orthorhombic CdGeO2Br2 (space group Pmm2), at 1.5 GPa by PBE+D3(BJ) -> a-axis lattice constant 3.402 Å, b 3.665 Å, lattice parameter c 8.805 Å, ρ 5.699 g/cm^3, average nearest-neighbor distance ⟨d_NN⟩ 2.181 Å, d_min(Cd–first shell) 2.201 Å
tetragonal ordered Hf0.5Zr0.5O2 (space group P-4m2), +1% strain applied along the [110] axis by GW (G₀W₀@PBE) -> calculated VBM–CBM gap 5.81 eV